DFT results

r2SCAN+rVV10 predicts that C4H3N3O (space group Pna21) has an electron occupation of the 2p subshell per nitrogen atom of 3.4 and an occupied N 2p band center relative to the valence band maximum of -5.19 eV.
r2SCAN meta-GGA gives BaSrZn2F8 (space group I-4) an electron occupation of the 5p subshell per barium atom of 5.9, an occupied Ba 5p band center relative to the valence band maximum of -8.60 eV, an electron occupation of the 3d subshell per zinc atom of 9.9, an occupied Zn 3d band center relative to the valence band maximum of -2.60 eV, an electron occupation of the 2p subshell per fluorine atom of 5.8 and an occupied F 2p band center relative to the valence band maximum of -1.76 eV.
r2SCAN+rVV10 predicts that Rb5AgAs2 (space group P6_3/mmc) has an electron occupation of the 4p subshell per rubidium atom of 6.0, an occupied Rb 4p band center relative to the valence band maximum of -12.38 eV, an electron occupation of the 4d subshell per silver atom of 9.8, an occupied Ag 4d band center relative to the valence band maximum of -4.19 eV, an electron occupation of the 4s subshell per arsenic atom of 1.8 and an occupied As 4s band center relative to the valence band maximum of -9.17 eV.
r2SCAN meta-GGA predicts that Li3NpSb2Se6 (space group C2/m) has an electron occupation of the 4p subshell per selenium atom of 4.7 and an occupied Se 4p band center relative to the valence band maximum of -2.77 eV.
r2SCAN meta-GGA predicts that Co4RhIr (space group F-43m) has an electron occupation of the 3d subshell per cobalt atom of 7.7, a Co 3d-band center vs. EF (occupied states) of -3.35 eV, an electron occupation of the 4d subshell per rhodium atom of 8.4, a Rh 4d-band center vs. EF (occupied states) of -2.84 eV, an electron occupation of the 5d subshell per iridium atom of 8.1 and an Ir 5d-band center vs. EF (occupied states) of -3.10 eV.
r2SCAN meta-GGA predicts that La8Zn2Ga (space group C2/m) has an electron occupation of the 5d subshell per lanthanum atom of 2.4, a La 5d-band center vs. EF (occupied states) of -1.16 eV, an electron occupation of the 4f subshell per lanthanum atom of 0.1, a La 4f-band center vs. EF (occupied states) of -0.76 eV, an electron occupation of the 3d subshell per zinc atom of 9.9 and a Zn 3d-band center vs. EF (occupied states) of -7.13 eV.
r2SCAN meta-GGA predicts that Ni5Ir (space group Amm2) has an electron occupation of the 3d subshell per nickel atom of 8.8, a Ni 3d-band center vs. EF (occupied states) of -2.32 eV, an electron occupation of the 5d subshell per iridium atom of 8.0 and an Ir 5d-band center vs. EF (occupied states) of -3.90 eV.
r2SCAN meta-GGA predicts that RbZn4As3 (space group P4/mmm) has an electron occupation of the 4p subshell per rubidium atom of 6.0, an occupied Rb 4p band center relative to the valence band maximum of -12.04 eV, an electron occupation of the 3d subshell per zinc atom of 10, an occupied Zn 3d band center relative to the valence band maximum of -7.52 eV, an electron occupation of the 4s subshell per arsenic atom of 1.8 and an occupied As 4s band center relative to the valence band maximum of -10.88 eV.
r2SCAN meta-GGA gives Dy3FeGaSe7 (space group P6_3) an electron occupation of the 5d subshell per dysprosium atom of 1.8, an electron occupation of the 3d subshell per iron atom of 6.4, an occupied Fe 3d band center relative to the valence band maximum of -3.21 eV, an electron occupation of the 4s subshell per gallium atom of 1.0, an occupied Ga 4s band center relative to the valence band maximum of -7.94 eV and an electron occupation of the 4p subshell per gallium atom of 1.8.
r2SCAN meta-GGA gives YbAu2Si2 (space group I4/mmm) an electron occupation of the 3p subshell per silicon atom of 3.1 and a Si 3p-band center vs. EF (occupied states) of -4.11 eV.
r2SCAN meta-GGA predicts that HoIr2Si2 (space group P4/nmm) has an electron occupation of the 5d subshell per holmium atom of 2.1, a Ho 5d-band center vs. EF (occupied states) of -3.09 eV, an electron occupation of the 5d subshell per iridium atom of 8.1, an Ir 5d-band center vs. EF (occupied states) of -3.54 eV, an electron occupation of the 3p subshell per silicon atom of 2.8 and a Si 3p-band center vs. EF (occupied states) of -4.39 eV.
r2SCAN meta-GGA predicts that Sc2W3Ge4 (space group P2_1/c) has an electron occupation of the 4p subshell per germanium atom of 3.0 and a Ge 4p-band center vs. EF (occupied states) of -4.18 eV.
r2SCAN meta-GGA gives Ag7Au2In2 (space group C2/m) an electron occupation of the 4d subshell per silver atom of 9.8, an Ag 4d-band center vs. EF (occupied states) of -4.86 eV, an electron occupation of the 5d subshell per gold atom of 9.8, an Au 5d-band center vs. EF (occupied states) of -4.48 eV, an electron occupation of the 5s subshell per indium atom of 1.4 and an In 5s-band center vs. EF (occupied states) of -5.78 eV.
r2SCAN+rVV10 gives Tl3USn2Se6 (space group C2/m) an electron occupation of the 6s subshell per thallium atom of 1.9, an occupied Tl 6s band center relative to the valence band maximum of -4.61 eV, an electron occupation of the 6p subshell per thallium atom of 1.0, an electron occupation of the 6d subshell per uranium atom of 2.7, an electron occupation of the 5f subshell per uranium atom of 2.8 and an occupied U 5f band center relative to the valence band maximum of -0.93 eV.
r2SCAN+rVV10 gives C10H6Br2Cl2CuI2N2 (space group C2/c) an electron occupation of the 3p subshell per chlorine atom of 5.6 and an occupied Cl 3p band center relative to the valence band maximum of -1.55 eV.
r2SCAN meta-GGA predicts that LaCo3B (space group Imma) has an electron occupation of the 2p subshell per boron atom of 2.8 and a B 2p-band center vs. EF (occupied states) of -3.84 eV.
r2SCAN+rVV10 predicts that C16H26O2S2 (space group P-1) has an electron occupation of the 3p subshell per sulfur atom of 2.8 and an occupied S 3p band center relative to the valence band maximum of -4.34 eV.
r2SCAN meta-GGA gives Rh4Cu3Sb (space group I4/mmm) an electron occupation of the 4d subshell per rhodium atom of 8.5, a Rh 4d-band center vs. EF (occupied states) of -2.37 eV, an electron occupation of the 3d subshell per copper atom of 9.7, a Cu 3d-band center vs. EF (occupied states) of -2.37 eV, an electron occupation of the 5s subshell per antimony atom of 1.4 and a Sb 5s-band center vs. EF (occupied states) of -10.83 eV.
r2SCAN meta-GGA gives Mn3Co2RhAs3 (space group Amm2) an electron occupation of the 3d subshell per manganese atom of 5.6, a Mn 3d-band center vs. EF (occupied states) of -3.26 eV, an electron occupation of the 3d subshell per cobalt atom of 8.0, a Co 3d-band center vs. EF (occupied states) of -1.88 eV, an electron occupation of the 4d subshell per rhodium atom of 8.4 and a Rh 4d-band center vs. EF (occupied states) of -3.04 eV.
r2SCAN meta-GGA gives NaTl2YF6 (space group C2/m) an electron occupation of the 2p subshell per fluorine atom of 5.6 and an occupied F 2p band center relative to the valence band maximum of -2.03 eV.
r2SCAN meta-GGA gives Ca2CoRh2 (space group Immm) an electron occupation of the 3d subshell per cobalt atom of 7.6, a Co 3d-band center vs. EF (occupied states) of -2.84 eV, an electron occupation of the 4d subshell per rhodium atom of 8.7 and a Rh 4d-band center vs. EF (occupied states) of -2.32 eV.
r2SCAN meta-GGA predicts that Cs(NH3)NH2 (space group Pnma) has an electron occupation of the 5p subshell per cesium atom of 6.0, an occupied Cs 5p band center relative to the valence band maximum of -8.16 eV, an electron occupation of the 2p subshell per nitrogen atom of 4.4, an occupied N 2p band center relative to the valence band maximum of -3.74 eV, an electron occupation of the 1s subshell per hydrogen atom of 0.5 and an occupied H 1s band center relative to the valence band maximum of -6.52 eV.
r2SCAN+rVV10 gives C20H44N4NiO4P2S4 (space group P-1) an electron occupation of the 2p subshell per nitrogen atom of 3.8, an occupied N 2p band center relative to the valence band maximum of -6.01 eV, an electron occupation of the 1s subshell per hydrogen atom of 0.6, an occupied H 1s band center relative to the valence band maximum of -5.71 eV, an electron occupation of the 3d subshell per nickel atom of 8.7 and an occupied Ni 3d band center relative to the valence band maximum of -0.93 eV.
r2SCAN meta-GGA gives BiScS3 (space group R3c) an electron occupation of the 6s subshell per bismuth atom of 2.0, an occupied Bi 6s band center relative to the valence band maximum of -10.07 eV, an electron occupation of the 6p subshell per bismuth atom of 2.1, an electron occupation of the 3d subshell per scandium atom of 1.6, an electron occupation of the 3p subshell per sulfur atom of 4.8 and an occupied S 3p band center relative to the valence band maximum of -2.35 eV.
r2SCAN meta-GGA gives La2RhGe2 (space group C2/m) an electron occupation of the 4s subshell per germanium atom of 1.3, a Ge 4s-band center vs. EF (occupied states) of -8.34 eV, an electron occupation of the 4p subshell per germanium atom of 2.9 and a Ge 4p-band center vs. EF (occupied states) of -2.27 eV.
r2SCAN meta-GGA gives Ba2ScRhO6 (space group Fm-3m) an electron occupation of the 5p subshell per barium atom of 5.9, a Ba 5p-band center vs. EF (occupied states) of -11.00 eV, an electron occupation of the 3d subshell per scandium atom of 1.3, a Sc 3d-band center vs. EF (occupied states) of -3.31 eV, an electron occupation of the 4d subshell per rhodium atom of 6.7 and a Rh 4d-band center vs. EF (occupied states) of -4.36 eV.
r2SCAN meta-GGA predicts that YFe5 (space group F-43m) has an electron occupation of the 4d subshell per yttrium atom of 2.6, an Y 4d-band center vs. EF (occupied states) of -1.98 eV, an electron occupation of the 3d subshell per iron atom of 6.7 and a Fe 3d-band center vs. EF (occupied states) of -2.14 eV.
r2SCAN meta-GGA gives K3Y(BO3)2 (space group Pnnm) an electron occupation of the 2p subshell per oxygen atom of 5.0 and an occupied O 2p band center relative to the valence band maximum of -2.54 eV.
r2SCAN+U gives Ba5Co5O13F (space group Cc) an electron occupation of the 5p subshell per barium atom of 5.9, an occupied Ba 5p band center relative to the valence band maximum of -11.01 eV, an electron occupation of the 3d subshell per cobalt atom of 6.8, an occupied Co 3d band center relative to the valence band maximum of -4.48 eV, an electron occupation of the 2p subshell per oxygen atom of 5.2 and an occupied O 2p band center relative to the valence band maximum of -2.52 eV.
r2SCAN meta-GGA predicts that Ta3Co5 (space group Cmcm) has an electron occupation of the 5d subshell per tantalum atom of 4.1, a Ta 5d-band center vs. EF (occupied states) of -3.08 eV, an electron occupation of the 3d subshell per cobalt atom of 7.8 and a Co 3d-band center vs. EF (occupied states) of -2.53 eV.
r2SCAN meta-GGA gives La5RuSn3 (space group P63/mcm) an electron occupation of the 5d subshell per lanthanum atom of 2.0, a La 5d-band center vs. EF (occupied states) of -1.63 eV, an electron occupation of the 4f subshell per lanthanum atom of 0.2, a La 4f-band center vs. EF (occupied states) of -1.12 eV, an electron occupation of the 4d subshell per ruthenium atom of 7.4 and a Ru 4d-band center vs. EF (occupied states) of -1.77 eV.
r2SCAN meta-GGA gives InHfRuO6 (space group P42nm) an electron occupation of the 5s subshell per indium atom of 0.5, an occupied In 5s band center relative to the valence band maximum of -5.52 eV, an electron occupation of the 5p subshell per indium atom of 0.7, an occupied In 5p band center relative to the valence band maximum of -3.96 eV, an electron occupation of the 5d subshell per hafnium atom of 1.6 and an occupied Hf 5d band center relative to the valence band maximum of -3.74 eV.